Calculated properties

MgSi2 (R-3m, no. 166) was studied in PBEsol, where its lattice constant a equals 3.716 Å, its lattice constant c equals 14.29 Å, its density equals 2.346 g/cm³, its mean distance to the nearest neighbour equals 2.533 Å and its mean distance from Mg to its 8 nearest neighbours equals 2.858 Å.
Within PET-MAD-S 1.6 (machine-learned potential), a W_i^{0} center in WTaTe4 (P-6m2, no. 187) (24-atom cell, chemical potentials of the pure elements) (remark: doubtful: it includes the strain energy of another functional's geometry) is found to have a formation energy of 2.71 eV.
The (001) surface of karrooite (Ti2MgO5) (thickness t = 5.1 Å) was studied in PBE, where its ionization energy equals 6.01 eV.
Within rSCAN, Cd substituting for Ga in zinc-blende GaSb (F-43m) (12.5% Cd) (remark: doubtful) is found to have a net spin moment of the cell of 0.120 μB and a largest spin moment on one atom of 0.011 μB.
an ordered In0.8Al0.2P(100) slab (Imm2, no. 44) (thickness t = 8.3 Å) was studied in PBE, where its surface energy equals 0.62 J/m².
a PtTiSiGe(100) slab (Pmn21, no. 31) (thickness t = 7.2 Å) was studied in r²SCAN, where its work function equals 4.54 eV.
Within PBE+D3(BJ), an AlGaInP3(010) slab (Imm2, no. 44) (thickness t = 4.0 Å) is found to have an ionization energy of 5.51 eV.
Within LDA, a neutral Mg vacancy (site 3 of 4) in MgZnO2 (P3m1) (48-atom cell) is found to have a mean outward shift of the defect site's first shell of neighbours of 0.288 Å and a largest shift of a host atom of 0.300 Å.
Within PBE, a SnZnN2(11-20) slab (P-6m2, no. 187) (thickness t = 7.3 Å) (remark: doubtful: it includes the strain energy of another functional's geometry) is found to have a surface energy of 0.84 J/m².
Within HSE06@PBE, a neutral O interstitial in HfZrO4 (Pc) (24-atom cell) is found to have a calculated widest gap near the Fermi level of 5.556 eV and a calculated gap between filled and empty levels of 5.556 eV.
A free-standing 2D crystal of WPI (P63mc, no. 186) (1-layer) was studied in LDA (remark: doubtful: it includes the strain energy of another functional's geometry), where its formation energy equals 0.15 eV per atom.
A V_O^{0} center (site 3 of 4) in Ta2LiKO6 (Pmm2, no. 25) (cell size N_atoms = 30) was studied in PBEsol, where its mean outward shift of the defect site's first shell of neighbours equals 0.155 Å and its largest shift of a host atom equals 0.374 Å.